DFT results

| crystal | system | functional | remark | binding energy (positive if bound) relative to interstitial H 5.4 Å into the amorphous HfO2 (Fermi level at the VBM of amorphous In2O3) [eV] | binding energy (positive if bound) relative to interstitial H 5.4 Å into the amorphous HfO2 (Fermi level at mid-gap of amorphous In2O3) [eV] | binding energy (positive if bound) relative to interstitial H 5.4 Å into the amorphous HfO2 (Fermi level at the CBM of amorphous In2O3) [eV] |
|---|---|---|---|---|---|---|
| O vacancy with added H near the amorphous HfO2/amorphous In2O3 interface | in the amorphous HfO2, 1.0 Å away from interface 1 | DFT-r2SCAN | one site in one model; a lower structure may be missing; the passivant doesn't stay bonded at the defect; a nearby site is lower; a lower state of another sort isn't counted; its depth differs with its charge; not checked against measurements | 0.21 | 0.21 | 0.21 |